First-principles data

Within r2SCAN+rVV10, BiSc4IrSb4I30 (space group P1, triclinic) is found to have a density of 5.08 g cm⁻³, an energy above the convex hull of competing phases of 10 meV per atom and a cohesive energy of 2.80 eV/atom.

Within DFT (r2SCAN), Y2WO6 (space group P2/c) is found to have a density of 6.78 g cm⁻³, an energy above the convex hull of competing phases of -61 meV per atom and a cohesive energy of 7.00 eV/atom. In experiments on Y2WO6 (P21/m), the density is 6630 kg/m³.

Within r2SCAN+rVV10, Cs7Rb2Ag3As2I6 (space group R-3m, rhombohedral) is found to have a density of 4.79 g cm⁻³, an energy above the convex hull of competing phases of 22 meV per atom and a cohesive energy of 2.80 eV/atom.

Within DFT (r2SCAN), Ge2SiO6 (space group Ibam, orthorhombic) is found to have a density of 3.30 g cm⁻³, an energy above the convex hull of competing phases of 76 meV per atom and a cohesive energy of 5.42 eV/atom.

CdAl3PbAs5 (space group P1, triclinic) was studied in DFT (r2SCAN), where its density equals 5.08 g cm⁻³ and its cohesive energy equals 3.29 eV/atom.

GaPHCl (space group P-3m1, trigonal) was studied in r2SCAN+rVV10, where its density equals 2.77 g cm⁻³, its energy above the convex hull of competing phases equals 88 meV per atom and its cohesive energy equals 3.16 eV/atom.

Within r2SCAN+rVV10, Li2Ca6Mg3ZrS12 (space group C2/m) is found to have a density of 2.76 g cm⁻³, an energy above the convex hull of competing phases of 34 meV per atom and a cohesive energy of 4.77 eV/atom.

ScHfZr2N4 (space group R-3m, rhombohedral) was studied in DFT (r2SCAN), where its density equals 8.15 g cm⁻³, its energy above the convex hull of competing phases equals 31 meV per atom, its cohesive energy equals 7.12 eV/atom and its density of states at the Fermi level equals 0.29 per eV per atom.

Within DFT (r2SCAN), Y2GaAlO6 (space group P21/c) is found to have a density of 5.81 g cm⁻³, an energy above the convex hull of competing phases of 23 meV per atom and a cohesive energy of 6.49 eV/atom.

Within DFT (r2SCAN), Fe4B3 (space group Immm, orthorhombic) is found to have a density of 6.90 g cm⁻³, an energy above the convex hull of competing phases of 322 meV per atom, a cohesive energy of 5.25 eV/atom and a density of states at the Fermi level of 0.31 per eV per atom.

Ca3(AsO4)2 (space group R-3m, rhombohedral) was studied in DFT (r2SCAN), where its density equals 4.05 g cm⁻³, its energy above the convex hull of competing phases equals 24 meV per atom and its cohesive energy equals 5.14 eV/atom. As measured, Ca3(AsO4)2 (phase not stated) has a density of 3.62 g/cm³ (described as amorphous powder).

Cs2Zr9Ru12Al5Sb2 (space group P-4m2, tetragonal) was studied in DFT (r2SCAN), where its density equals 6.78 g cm⁻³, its energy above the convex hull of competing phases equals 38 meV per atom, its cohesive energy equals 5.75 eV/atom and its density of states at the Fermi level equals 0.23 per eV per atom.

Within DFT (r2SCAN), RhPt4 (space group I4/m, tetragonal) is found to have a density of 19.48 g cm⁻³, an energy above the convex hull of competing phases of 0 meV per atom, a cohesive energy of 5.65 eV/atom and a density of states at the Fermi level of 1.26 per eV per atom.

ZnRe3N6 (space group P63/mcm) was studied in DFT (r2SCAN), where its density equals 10.51 g cm⁻³, its energy above the convex hull of competing phases equals 53 meV per atom, its cohesive energy equals 5.31 eV/atom and its density of states at the Fermi level equals 0.16 per eV per atom.

Nd3Ni3Sb4 (space group I-43d) was studied in DFT (r2SCAN), where its density equals 8.14 g cm⁻³, its energy above the convex hull of competing phases equals 42 meV per atom and its density of states at the Fermi level equals 0.71 per eV per atom.

Within DFT (r2SCAN), TaNb5HgBi (space group Cmcm, orthorhombic) is found to have a density of 10.65 g cm⁻³, an energy above the convex hull of competing phases of 75 meV per atom, a cohesive energy of 5.33 eV/atom and a density of states at the Fermi level of 0.83 per eV per atom.

RaSc2Os (space group P4/nmm, tetragonal) was studied in DFT (r2SCAN), where its density equals 5.97 g cm⁻³, its cohesive energy equals 4.63 eV/atom and its density of states at the Fermi level equals 0.511 per eV per atom.

Within DFT (r2SCAN), YScS3 (space group Pnma, orthorhombic) is found to have a density of 3.59 g cm⁻³, an energy above the convex hull of competing phases of 11 meV per atom and a cohesive energy of 5.70 eV/atom. In experiments on YScS3 (orthorhombic, Pna21), the density is 3.63 g/cm³ (single crystal, X-ray density).

Within DFT (r2SCAN), Cu2MnGeSe4 (space group Pmn2_1, orthorhombic) is found to have a density of 5.30 g cm⁻³, an energy above the convex hull of competing phases of 12 meV per atom and a cohesive energy of 3.58 eV/atom. In experiments on it, the density is 5.26 g/cm³ (orthorhombic, calculated from lattice parameters).

Na3Ru4O12 (space group P1, triclinic) was studied in DFT (r2SCAN), where its density equals 4.46 g cm⁻³, its energy above the convex hull of competing phases equals 27 meV per atom and its cohesive energy equals 4.57 eV/atom.

Within DFT (r2SCAN), Ta5Mo2C8 (space group I4/mmm, tetragonal) is found to have a density of 11.60 g cm⁻³, an energy above the convex hull of competing phases of 293 meV per atom, a cohesive energy of 7.67 eV/atom and a density of states at the Fermi level of 0.37 per eV per atom.

KNaPd2P4 (space group P-1, triclinic) was studied in DFT (r2SCAN), where its density equals 4.49 g cm⁻³ and its cohesive energy equals 3.43 eV/atom.

Within DFT (r2SCAN), Ca2Pd7Al (space group P4/mmm, tetragonal) is found to have a density of 8.57 g cm⁻³, an energy above the convex hull of competing phases of 42 meV per atom, a cohesive energy of 4.30 eV/atom and a density of states at the Fermi level of 0.59 per eV per atom.

Within r2SCAN+rVV10, Hg5Cd12GeSe6S12 (space group Cm, monoclinic) (spin polarization neglected) is found to have a density of 5.75 g cm⁻³ and a cohesive energy of 2.69 eV/atom.